Simulation summary

LuAgS2 (I41/amd), -0.8% biaxial strain in the (100) plane by r2SCAN meta-GGA -> calculated band gap Eg 1.2 eV
Gd2 Ge5 Ru3 (#72) by PBE+U -> maximum local spin moment 6.910 μB
As (arsenic), atomically thin sheet by PBE+D3 (remark: doubtful: it relaxed to a cell whose proportions differ from the given one's by over 8%) -> E_vac − E_CBM 3.8 eV
HgAlO2 (R-3m), at 8 GPa by DFT (PBEsol) -> near-Fermi-level density of states (DOS, window half-width ≈ 0.2 eV) 0.329 states/eV per atom, average Fermi velocity 3.955 10⁵ m/s
Mo4 Se1 Te7 (#156), +1% uniaxial strain parallel to [1-100] by rev-vdW-DF2 -> hole eff. mass (directional harmonic avg.) 1.364 m_e, total energy per atom referenced to zero strain 0.857 meV atom⁻¹, stress along the uniaxial loading direction (positive for tension) 1.152 GPa
KYAg8 (C2/m), -4.5% biaxial strain in the (001) plane, other dimensions held by DFT (PBEsol) -> near-Fermi-level density of states (DOS, window half-width ≈ 0.2 eV) 0.354 states/eV per atom
AuNiPdSn (P3m1) by PET-MAD-S 1.6 (machine-learned potential) -> volume 18 A^3/atom
Al2 As1 P1 (#6), +1.6% uniaxial strain parallel to [010] by PET-OMat-S+D3(BJ) (machine-learned potential) -> total energy per atom referenced to zero strain 1.923 meV atom⁻¹, stress along the uniaxial loading direction (positive for tension) 1.769 GPa
Ta4BC (P4/mcc) by MS2 -> near-Fermi-level density of states (DOS, window half-width ≈ 0.4 eV) 0.423 states/eV per atom
Cr1 Te2 Zn1 (#166) by r2SCAN meta-GGA (remark: not the ground state) -> calculated band gap Eg 0.0 eV
TiO2 (P42/mnm), on the lattice of GeO2 by HSEsol -> calculated band gap Eg 3.4 eV [measured: unstrained TiO2 (rutile, P42/mnm): band gap = 3.1 eV (bulk)]
Bi1 Ge2 Sb3 Se8 (#6) by r2SCAN+rVV10 -> volume 27 A^3/atom
Al2 Au1 Pd1 (#225) by DFT-LDA -> single-crystal elastic constant C44 67.48 GPa
Bi1 Fe2 La1 O6 (#146), -1% equibiaxial strain in (0001) by DFT (PBE) -> volume 12 A^3/atom
SnGe (P63mc) by DFT (PBEsol) -> density 5.577 g/cm³, average nearest-neighbor distance ⟨dNN⟩ 2.641 Å, cell length a 4.308 Å, c-axis length 7.089 Å, mean bond length between the Sn site and its 4 nearest neighbours 2.645 Å
Al2 Ge1 O7 Si1 (#8) by DFT (PBE) -> calculated band gap Eg 3.8 eV
Mo2 Se3 Te1 (#156), -1% equibiaxial strain in (0001) by r2SCAN meta-GGA -> CBM effective mass 0.49 m_e
C1 N1 Ti2 (#44) by DFT (PBE) -> calculated band gap Eg 0.0 eV
Ni2 Pt1 Si6 (#164) by SevenNet-0 (machine-learned potential) -> single-crystal elastic constant C44 15.53 GPa, polycrystalline Poisson's ratio ν (Hill average) 0.457, longitudinal sound velocity vl (polycrystalline) 5.299 km/s, vt (polycrystal) 1.487 km/s, Debye temperature from elastic constants 208.6 K
Mo1 N2 W1 (#164), -1.5% equibiaxial strain in (0001) by SevenNet-l3i5 (machine-learned potential) -> volume 10 A^3/atom
Mo1 N3 W2 (#139) by MACE-MPA-0 (machine-learned potential) -> volume 10 A^3/atom
Cu2MnBr6, sheet, on the lattice of Cu2ReBr6 by DFT (PBE) -> VBM depth below vacuum 6.1 eV
Cd2 S1 Se1 (#156), -3% equibiaxial strain in (0001) by Stillinger-Weber (force field) -> total energy per atom referenced to zero strain 19.44 meV atom⁻¹, average of the two in-plane principal stresses (tension taken as positive) -4.093 GPa
Co3 Mo1 (#221) by rSCAN -> near-Fermi-level density of states (DOS, window half-width ≈ 0.2 eV) 0.521 states/eV per atom, average Fermi velocity 3.001 10⁵ m/s, spin polarization near EF -0.80 %, maximum local spin moment 0.532 μB